First-principles data

At the SCAN level, MoTe₄W (space group P6̄m2) (+2% (0001) biaxial strain) (remark: doubtful) shows a harmonic average of the effective mass of holes over crystal directions of 1.185 m0.

At the WC level, BrCl₂Na₃ (space group Immm) (remark: without LO-TO splitting) shows a highest optical phonon frequency at Γ of 197 cm-1.

According to GGA-PBE, Al₄CoNi₂Ru (space group R3̄m) (-1.6% (0001) biaxial strain) has an εzz (z normal to the (0001) plane) of 0.956 %.

At the PET-MAD-S 1.6 (machine-learned potential) level, CdHgMgSe₃ (space group P3m1) (remark: without LO-TO splitting) shows a highest optical phonon frequency at Γ of 295 cm-1.